{"formula": "Mg5ZnN4", "sg": "No. 59", "case": "at 300 kelvin", "xc": "r2SCAN", "100 × F_cubic/F_harmonic at classical thermal displacements": 16, "percentage share of four-phonon interactions in the scattering of heat-conducting phonons": 8, "Wigner coherence term as a percentage of total κL": 9}
{"formula": "ScSiSe3", "sg": "No. 148", "case": "at 300 kelvin", "xc": "r²SCAN+rVV10", "100 × F_cubic/F_harmonic at classical thermal displacements": 17, "percentage share of four-phonon interactions in the scattering of heat-conducting phonons": 5, "Wigner coherence term as a percentage of total κL": 2}
{"formula": "Cu2HgSnSe2S2", "sg": "No. 42", "case": "at 300 kelvin", "xc": "r2SCAN", "100 × F_cubic/F_harmonic at classical thermal displacements": 24, "percentage share of four-phonon interactions in the scattering of heat-conducting phonons": 33, "Wigner coherence term as a percentage of total κL": 6}
{"formula": "Ba2BeP2", "sg": "No. 72", "case": "at 300 kelvin", "xc": "r²SCAN+rVV10", "100 × F_cubic/F_harmonic at classical thermal displacements": 20, "percentage share of four-phonon interactions in the scattering of heat-conducting phonons": 8, "Wigner coherence term as a percentage of total κL": 4}